Calculated properties

exit-channel complex of the gas-phase PtH2F4 + BH3 → PtH3F3 + BH2F ligand exchange, singlet
functional: ωB97X-D3(BJ)
entropy minus the summed entropies of the isolated reactants, all at 1 bar and 298 K: -141.4 J/(mol K)
length of the additional Pt-B bond between the two reactants: 2.49 Å
Pt-B MBO (additional reactant–reactant bond): 0.27
net Hirshfeld charge on the first reactant moiety: -0.11 e

gaseous NiF(iPr-amd)⁺, quartet, cation of: (N,N'-diisopropylacetamidinato)fluoronickel
functional: ωB97M-V//ωB97X-D3(BJ)
remark: the doublet is spin-contaminated, so the true gap may differ much; a ground state's spin is unsure
electronic energy of the doublet relative to the quartet: 0.08 eV